{"formula": "clean rutile SnO₂(110) surface after O → 2 Cl exchange at 3.1 O sites per nm²", "case": "removal of one surface atom as SnCl4(g), in-plane supercell area: 1.29 nm2", "xc": "r2SCAN+rVV10", "remark": "not checked against measurements; an upper bound; sensitive to the slab's thickness", "removal energy (at the easiest site found, with any ligands taken from the surface) [eV]": 5.12}
{"formula": "ZnF₂ surface with (110) orientation", "case": "reaction Zn(acac)* + F* + Hacac(g) → Zn(acac)2* + HF(g) at a top Zn atom (originally bonded to 5 F), in-plane supercell area: 1.65 nm2", "xc": "ωB97M-V//r2SCAN+rVV10", "remark": "not checked against measurements; a state may be metastable; crowded by its periodic images", "reaction energy of the ligand's uptake [eV]": 0.24}
{"formula": "the reaction SiBr2Cl* → SiBrCl* + Br* on Si-terminated tetragonal MoSi2(112)", "xc": "harmonic transition-state theory on optB88-vdW//rev-vdW-DF2", "remark": "the same calculation in rev-vdW-DF2 missed its lab check on barriers", "log10 of the forward rate constant in s⁻¹ (200 °C)": 10.1, "log10 of the forward rate constant in s⁻¹ (300 °C)": 10.5, "log10 of the forward rate constant in s⁻¹ (400 °C)": 10.8, "log10 of the backward rate constant in s⁻¹ (300 °C, per site at unit coverages)": 7.5}
{"formula": "H on O's site in a stack of amorphous HfO2 and amorphous SiO2 between TiN(001) electrodes with 1.7 more O per nm²", "case": "2.1 Å from the electrode's outermost atomic layer at interface 1 with the amorphous HfO₂, bonded to 2 Hf plus 1 Ti, 8.6×10¹³ cm⁻²", "xc": "DFT-r2SCAN", "remark": "one site in one model", "number of Bader electrons that the electrode gains from the defect": 0.46, "length of the H atom's shortest bond, to Hf [Å]": 1.99, "Bader charge of the H atom [e]": -0.65}
{"formula": "reaction W((CH3)3CN)(N(CH3)2)* → W(N(CH3)2)* + (CH3)3CN* on Si-terminated tetragonal WSi2(112)", "xc": "optB88-vdW//rev-vdW-DF2", "remark": "the same calculation in rev-vdW-DF2 missed its lab check", "activation barrier from the adsorbed reactant [eV]": 1.62}
{"formula": "5-layer stack of WS2 in AbA CaC BcB CaC AbA stacking", "case": "site order: bottom to top, uppercase = anion", "xc": "rev-vdW-DF2", "remark": "not checked against measurements", "spacing between the facing atomic planes of layers 1 and 2 (from the bottom) [Å]": 3.051, "spacing between the facing atomic planes of layers 2 and 3 (from the bottom) [Å]": 3.050, "spacing between the facing atomic planes of layers 3 and 4 (from the bottom) [Å]": 3.050, "spacing between the facing atomic planes of layers 4 and 5 (from the bottom) [Å]": 3.051}
{"formula": "HfSiO₄", "sg": "I4₁/amd", "case": "La substitutional on Si (LaSi)", "xc": "DD-RSH-CAM", "distance from the La atom to its nearest neighbour, O (charge 0) [Å]": 2.10, "displacement of the La atom from the lattice site (charge 0) [Å]": 0.65, "distance from the La atom to its nearest neighbour, O (charge -1) [Å]": 2.14, "displacement of the La atom from the lattice site (charge -1) [Å]": 0.59}
{"formula": "hexafluorobutadiene adsorbed on bare bixbyite In2O3(111)", "case": "associative (non-dissociative) adsorption at 0.56 nm⁻²", "xc": "rev-vdW-DF2//r2SCAN+rVV10", "remark": "not checked against measurements; electrons probably enter the slab's conduction band, so it's sensitive to the cell and method; a lower structure may have been missed; a bond of the surface opens", "adsorption energy (negative if bound) [eV]": -3.07}
{"formula": "amorphous HfO₂ surface with an OH density of 6.7 nm⁻²", "case": "reaction O-H* + HfCl4 → O-HfCl3* + HCl at a full inhibitor layer of (dimethylamino)trimethylsilane (bound by SiMe3(NMe2) + H* → SiC3H9* + C2H7N; 2.5 per nm²), A = 1.19 nm², P = 10 Pa", "xc": "transition-state theory on optB88-vdW//r2SCAN+rVV10", "remark": "not checked against measurements; one patch of a glass that a learned potential made; with estimated vibrations", "Arrhenius activation energy of the reaction from the adsorbed state (250 °C) [eV]": 0.87, "log10 of the rate constant of the reaction from the adsorbed state in s⁻¹ (250 °C)": 4.7, "log10 of the reverse rate constant in s⁻¹ (250 °C)": 8.4, "log10 of the reaction probability per collision (250 °C)": -3.4}
{"formula": "acid ionization C₄H₈NO₄⁺(aq) ⇌ H⁺(aq) + C₄H₇NO₄(aq)", "case": "ligand, in any protonation state: iminodiacetate", "xc": "ωB97M-V/SMD//B3LYP-D4 with no outer waters and a literature proton hydration energy", "remark": "this method missed its lab check; the method's mean absolute error on like measurements is 3.0 log units", "pKa at 25 °C": -0.2, "standard Gibbs energy of reaction at 25 °C [kJ/mol]": -1.3}
{"formula": "solid W(C16H20)H2 (C16H20 has SMILES CC(C)(c1ccc[cH-]1)C(C)(C)c1ccc[cH-]1)", "case": "molecular crystal, space group C2/c, Z = 4 in the primitive cell, hypothetical structure based on the Mo analogue", "xc": "rev-vdW-DF2", "mean W-C bond length [Å]": 2.289, "shortest intermolecular C-H contact [Å]": 2.79, "shortest intermolecular H-H contact [Å]": 2.26, "shortest intermolecular C-C contact [Å]": 3.45, "shortest intermolecular W-C contact [Å]": 4.29}
{"formula": "gaseous TiClBr3⁻", "case": "doublet, anion of: tribromochlorotitanium", "xc": "ωB97X-D3(BJ)", "Ti-Cl distance [Å]": 2.264, "Ti-Br distance (center to ligand) [Å]": 2.424, "smallest Br-Ti-Br angle [degrees]": 106, "largest Br-Ti-Br angle [degrees]": 111, "smallest Br-Ti-Cl angle [degrees]": 106, "largest Br-Ti-Cl angle [degrees]": 112}